Simulation summary

ScZr<sub>2</sub>Al (Cmcm); r2SCAN; absorptive part of the interband relative permittivity at 0.5 eV: 66; absorptive part of the interband relative permittivity at 0.75 eV: 40; absorptive part of the interband relative permittivity at 1 eV: 35; absorptive part of the interband relative permittivity at 1.25 eV: 37; absorptive part of the interband relative permittivity at 1.5 eV: 28; absorptive part of the interband relative permittivity at 2 eV: 21
C<sub>7</sub>H<sub>5</sub>Cl<sub>2</sub>NS (P2<sub>1</sub>/c); r2SCAN+rVV10 shifted to the HSE06 gap; index of refraction at 25° to the a-axis for a wavelength of 589 nm: 1.64; principal refractive index at 589 nm (axis inclined 51° to c): 1.98; n<sub>b</sub>(589 nm): 2.16
C<sub>10</sub>H<sub>19</sub>NO (P2<sub>1</sub>); r2SCAN+rVV10; energy above the convex hull: 74 meV per atom; energy of cohesion: 4.39 eV per atom; D<sub>calc</sub>: 1.21 g cm⁻³
Ca<sub>2</sub>NiIO<sub>6</sub> (P2<sub>1</sub>/c); r2SCAN+U; formation energy from the elements: -1.8 eV per atom
Mg<sub>5</sub>In<sub>4</sub>Sn (P4/mmm); r2SCAN; N(E<sub>F</sub>): 0.35 per eV per atom
YSb<sub>3</sub> (Pmm2), Sb-121 Moessbauer spectrometry; r2SCAN+rVV10; ⟨δ⟩ relative to InSb: -1.54 mm/s
La<sub>2</sub>FeSbO<sub>7</sub> (Imma); r2SCAN+U; average Bader volume per La atom: 17.8 Å^3; average Bader volume per Fe atom: 8.1 Å^3; average Bader volume per Sb atom: 9.2 Å^3; average Bader volume per O atom: 13.6 Å^3
K<sub>5</sub>AgSb<sub>2</sub> (R-3m); HSE06; calculated min. direct gap: 1.61 eV; calculated E<sub>g</sub>^SOC: 1.27 eV; calculated minimum direct band gap with spin-orbit coupling: 1.45 eV
C15H14N4O (P21); HSE06; calculated min. direct gap: 3.39 eV; calculated E<sub>g</sub>^SOC: 3.34 eV
ScTi<sub>2</sub>S<sub>4</sub> (C2/m); HSE06; maximum magnitude of the atomic-sphere moment μ(Ti): 0.95 μB
Sc5PdAu4 (P4/mmm); r2SCAN; Sc–Pd nearest-neighbor distance: 2.88 Å; Sc–Au nearest-neighbor distance: 2.92 Å
Cu<sub>2</sub>Au<sub>5</sub>Zn (I4/mmm); r2SCAN; volume: 16 Å3/atom
Rb<sub>7</sub>Fe<sub>2</sub>O<sub>8</sub> (P2<sub>1</sub>/c); r2SCAN+U; mean net atomic charge of Rb from Bader analysis: 0.84 e; mean net atomic charge of Fe from Bader analysis: 1.77 e; mean net atomic charge of O from Bader analysis: -1.18 e
Ag<sub>2</sub>P<sub>2</sub>O<sub>7</sub> (C2/m); r2SCAN; bulk modulus divided by modulus of rigidity: 2.52; longitudinal sound velocity: 5.32 km s⁻¹; shear wave velocity: 2.71 km s⁻¹; mean sound velocity v<sub>m</sub>: 3.04 km s⁻¹; Debye temperature θ<sub>D</sub>: 388 K; glass limit of κ<sub>lat</sub>: 1.1 W/(m K)
Fe<sub>3</sub>(P<sub>2</sub>O<sub>7</sub>)<sub>2</sub> (P2<sub>1</sub>/c); r2SCAN+U; electron DOS effective mass: 23 m₀; effective conduction band density of states (300 K): 2.8e+21 cm^-3; E(next same-spin CB) − E(lowest CB): 0.00 eV; m*<sub>DOS</sub>,h: 25 m₀; valence band effective density of states N<sub>v</sub> at room temperature: 3.1e+21 cm^-3; E(VB) − E(VB−1) in the spin channel of the valence-band maximum: 0.00 eV
CsRb<sub>3</sub>Tl<sub>2</sub>F<sub>6</sub> (C2/m); HSE06; calculated min. direct gap: 5.35 eV; calculated E<sub>g</sub>^SOC: 5.08 eV; calculated minimum direct band gap with spin-orbit coupling: 5.11 eV